{"compound": "Ba2PbHfO6", "space_group": "No. 123", "method": "PBE", "remark": "doubtful: the gap is so narrow that the bands may be crossed or inverted", "theoretical minimum vertical band gap [eV]": 0.491}
{"compound": "rock-salt LiCl", "space_group": "Fm-3m", "system": "at 1.5 GPa", "method": "PBE0", "theoretical minimum vertical band gap [eV]": 8.809, "measured": "LiCl (NaCl structure, Fm-3m) at ambient pressure: band gap 9.4 eV"}